crystal	symmetry	system	functional	remark	nuclear quadrupole coupling constant (NQCC) of gallium-69 [MHz]	net spin within the atom's Voronoi cell [electrons]
ZnGaInO4	P2/m	(N(O)–W(In)) defect complex, Ga and Zn ordered in rows, charge +1, spin 1/2, on the In site with 6 O at a mean 2.19 Å and the O site with 1 Ga and 3 In at a mean 2.15 Å, about Cs symmetry, nucleus: Ga with 4 O at 1.88 to 2.08 Å and 1 N at 2.04 Å, 3.48 Å from the atom with the most spin	PBEsol on HSE06 geometries	sensitive to the k-mesh	8.41	-0.001
wurtzite GaN	P63mc	Be on Ga's site next to Mn on Ga's site, charge +1, spin 1, about Cs symmetry, nucleus: Ga with 4 N at 1.92 to 2.02 Å, 3.16 Å from the atom with the most spin, mean of 2 alike	r2SCAN on HSE06 geometries	-	25.1	0.011